Simulation summary

Calculations on Ni2InSn3 [Pn-3m] with LDA (remark: doubtful: it includes the strain energy of another functional's geometry) yield an energy of mixing ΔE_mix (reference states: NiSn₂ and NiIn₂, both in space group Fm3̄m) of -28.40 meV/atom.
With rev-vdW-DF2, we obtain for BaPdP (1 0 0) [No. 109] (film thickness 8.7 Å) (remark: doubtful: it includes the strain energy of another functional's geometry) a surface energy of 0.92 J/m^2.
Calculations on niobium-site zirconium (site 1 of 2) in CoNb₃S₆ [No. 182] (1 out of 12) with r²SCAN yield an average nearest-neighbor distance at the 6-coordinate dopant site of 2.546 angstrom and a relative variation of the volume per atom of 0.985 %.
With rev-vdW-DF2, we obtain for an isolated sheet of SnAsSe₃ [No. 186] (1 monolayer) an electronic density of states near the Fermi level (within about 0.2 eV) of 0.534 states/eV per atom.
Calculations on the (110) surface of LuZn2 [Imma] (5.5 Å film) with HSE yield a calculated band gap Eg of 0.00 eV.
Calculations on Sb substituting for P in Ga2AlN2P [P63mc] (1 in 6) with r²SCAN yield a ΔE_sub of 2.81 eV.
Calculations on Ta₆Al₇ [No. 166] with EAM (force field) yield a lowest ω_opt(Γ) (< 0 if imaginary) of 52.60 1/cm.
With r²SCAN, we obtain for Mg9CdAu6 [P1] (middle pair) a closest separation of the Cd atom pair of 3.413 angstrom.
With BEEF-vdW, we obtain for a slab model of the (100) surface of HfTaSi (film thickness ~11 Å, plane indexed on the ordered lattice, Mo replacing the outermost Ta atoms) a calculated band gap Eg of 0.00 eV.
Calculations on ZrTiSe4 [P2/m] with optPBE-vdW yield an electronic density of states near the Fermi level (within about 0.4 eV) of 0.280 states/eV per atom.
Calculations on WAl₅ [No. 182] with MS0 yield an electronic density of states near the Fermi level (within about 0.4 eV) of 0.181 states/eV per atom.
With r²SCAN, we obtain for Ge2Sn3SiC6 [P1] a mean interatomic distance between tin and its 2 nearest neighbouring atoms of 2.207 angstrom.